crystal & symmetry & case & functional & remark & result \\
\hline
polar orthorhombic (Pca21) HfO$_{2}$ with Bi on 12.5% of the cation sites and compensating vacancies on 3.12% of the O sites & - & stress-free, one quasi-random Hf28Bi4O62 cell, single domain, axis 1 the long one and 3 along the polarization as counted from fluorite & PBEsol & not checked against measurements & elastic constant C44 78 GPa; elastic constant C55 49 GPa; elastic constant C66 98 GPa \\
cubic cobalt monosilicide & P2$_{1}$3 & 0.2 at.% excess Co & PBEsol + transition-state theory with r²SCAN vibrations & the same calculation in r2SCAN missed its lab check on diffusion in compounds; a lower path may exist & Arrhenius activation energy at 300 °C of the net-transport (not tracer) diffusivity of whole formula units 2.23 eV; log10 of the net-transport (not tracer) diffusivity of whole formula units in cm²/s at 100 °C -35.3; log10 of the net-transport (not tracer) diffusivity of whole formula units in cm²/s at 300 °C -24.8; log10 of the net-transport (not tracer) diffusivity of whole formula units in cm²/s at 400 °C -21.9 \\
amorphous In-Ga-Zn oxide (In:Ga:Zn = 3:1:2) & - & O atom (bonded to 3 In and 1 Zn; 3.97 Å from the defect) at interstitial H (charge -1; as a hydroxyl; nearest metals Zn at 2.2 Å, In at 2.4 Å, In at 2.6 Å, In at 2.7 Å and Ga at 3.0 Å) & r2SCAN & not checked against measurements; a learned potential made the glass; metals trap two of the electrons, and in HSE06 such forms are almost never as stable as charge +1; without the cell's charged background, about 0.2 eV higher per unit of positive charge; with the core hole its sign may differ & initial-state O 1s binding-energy shift (relative to its element's mean in the defect-free film) 0.18 eV; initial-state O 1s binding-energy shift (relative to the same atom without the defect) -0.04 eV \\
aqueous-phase Si–N bond scission by HF + H$_{3}$O⁺ in the SiCN model cluster Si(NH$_{2}$)$_{3}$-N(CH$_{3}$)$_{2}$ & - & 3 further explicit waters, etchant at 1 mol/L, its parts already together, associative path & ωB97M-V/SMD//B3LYP-D4 & this method missed its lab check & electronic energy of the reactant complex relative to the separated reactants -131.7 kJ/mol; electronic energy of the first transition state relative to the separated reactants (Si-F forms) -127.5 kJ/mol; electronic energy of the intermediate relative to the separated reactants (adduct) -232.6 kJ/mol; electronic energy of the second transition state relative to the separated reactants (Si-N breaks) -163.1 kJ/mol; electronic energy of the product complex relative to the separated reactants -316.0 kJ/mol \\
amorphous Al$_{2}$O$_{3}$ with 7.2 OH/nm² & - & MoCl5 adsorbed on a full inhibitor layer of ethanethiol (bound by EtSH + OH* → C2H5S* + H2O; 4.5 per nm²), less one molecule per cell,, 1.11 nm² cell & transition-state theory on optB88-vdW//r²SCAN+rVV10 & not checked against measurements; one patch of a glass that a learned potential made; the slab has a lower form; with estimated vibrations & Arrhenius activation energy of molecular desorption (400 °C) 1.54 eV; log10 of the rate constant of molecular desorption in s⁻¹ (250 °C) 3.9; log10 of the rate constant of molecular desorption in s⁻¹ (400 °C) 7.2; log10 of the rate constant of molecular desorption in s⁻¹ (550 °C) 9.3 \\
polar orthorhombic (Pca21) Hf0.5Zr0.5O2 with Gd on 6.25% of the cation sites and compensating vacancies on 1.56% of the O sites & - & (111) film at -1% biaxial strain, one quasi-random Hf15Zr15Gd2O63 cell, uniform polarization reversal with oxygen crossing the cation planes, through Pbcm & r2SCAN & not checked against measurements & switching barrier 148.7 meV per formula unit; energy of the reversed state relative to the start, with the dopants left in place 7.2 meV per formula unit; spontaneous polarization (half the charge switched along c) 66.5 μC/cm² \\
the gas-phase dissociation CH3CF=CH2 → CH3CCH2 + F & - & parent molecule: 2-fluoropropene & PBE0-D3(BJ)//ωB97X-D3(BJ) & not checked against measurements & bond dissociation energy at 0 K 5.22 eV \\
gas-phase reaction TeCl2 + H2O → TeCl(OH) + HCl & - & - & transition-state theory on ωB97M(2)//PBE0-D3(BJ) & not checked against measurements; the barrier from the reactants' complex may be much higher & log10 of the rate per molecule in s⁻¹ under 100 Pa of the co-reactant (200 °C) -3.5; log10 of the rate per molecule in s⁻¹ under 100 Pa of the co-reactant (300 °C) -2.5; log10 of the rate per molecule in s⁻¹ under 100 Pa of the co-reactant (400 °C) -1.7 \\
uncovered (110) face of molybdenum & - & surface Mo atom (bonded to 10 Mo, and to Cl and W of the adsorbate; 0.1 Å above the adsorbate-free surface's top heavy atom) beside the adsorbed product of the step WCl5 → WCl4* + Cl*, coverage 0.89 per nm² & RPBE ΔSCF on r²SCAN+rVV10 geometries & its lab check passed, but had no case like this; the product may have lower forms & core-level Mo 3d5/2 binding energy (from the Fermi level, calibrated to one measured line) 227.84 eV; core-level Mo 3d5/2 binding-energy shift (relative to the substrate's own line) -0.06 eV \\
orthorhombic zirconium disilicide & Cmcm & Si vacancy, the 4c Si site whose nearest neighbor is Si at 2.60 Å & r²SCAN + defect scattering theory & not checked against measurements & residual resistivity in the dilute limit (averaged over directions) 44.1 μΩ cm per at.%; residual resistivity in the dilute limit (along a) 23.1 μΩ cm per at.%; residual resistivity in the dilute limit (along b) 92.3 μΩ cm per at.%; residual resistivity in the dilute limit (along c) 17.0 μΩ cm per at.% \\
Q³ α-cristobalite SiO$_{2}$(101) surface (4.9 SiOH nm⁻²) & - & band of the bend of CH bonded to two C (mixed with the rock of CH3 bonded to O; the 2nd highest in wavenumber of 7 such; 2 modes per cell) at the reacting site after the step O-H* + SiPh(OMe)3 → O-SiPh(OMe)2* + MeOH, 1.6 nm² cell & PBEsol & such values missed their lab check in r2SCAN+rVV10; the product may have lower forms & harmonic wavenumber (intensity-weighted mean) 1161 cm-1 \\
reactant complex of the gas-phase reaction Si(CH3)2(N(CH3)2)2 + C6H5OH → Si(CH3)2(OC6H5)(N(CH3)2) + HN(CH3)2 & - & singlet; second reactant: a molecular model of a phenolic hydroxyl; surface modeled: an oxidised carbon mask, or a resist & ωB97X-D3(BJ) & - & H-N distance (bond that the reaction forms) 1.82 Å; H-N Mayer bond order (bond that the reaction forms) 0.07 \\
dissociation of C$_{2}$F$_{5}$ into CF$_{3}$CF and F in the gas phase & - & parent molecule: pentafluoroethyl radical & PBE0-D3(BJ)//ωB97X-D3(BJ) & not checked against measurements & bond dissociation energy at 0 K 5.01 eV \\
nitrided SiO$_{2}$ on (001) silicon & - & O atom (bonded to 2 Si at 1.64 Å with an angle of 134°; 2.7 Å from the defect's centre; 0.2 Å into the amorphous SiO2 from the interface) at a regular Si-Si bond with added H (charge +1; 1.2 Å into the Si from the interface) in a stack & HSE06 & one small model of the interface & intrinsic-atomic-orbital (IAO) charge of O (ground state) -0.89 e \\
gaseous dicarbonyl(cyclopentadienyl)cobalt (CoCp(CO)2) & - & Co atom (bonded to 7 C), isolated molecule & r²SCAN on r²SCAN+rVV10 geometries & - & Bader charge of Co (ground state) 0.57 e; Bader charge of Co (with the core hole, counting its charge) 0.48 e \\
oxygen interstitial (O_i) in a-In-Ga-Zn-O with In:Ga:Zn = 2:1:3 & - & at a site where it rests at charge 0 as a peroxide ion, with O bonded to In at 2.16 Å, In at 2.25 Å, In at 2.29 Å, and O bonded to Zn at 2.07 Å, Zn at 2.10 Å, Fermi level at the conduction band minimum, against ½O2 & r2SCAN & a learned potential made the glass; not checked against measurements, and a related check on crystals missed; a single hole may be bound too weakly; one site in one model; a lower form of another sort isn't counted & formation energy (charge -1) 0.51 eV \\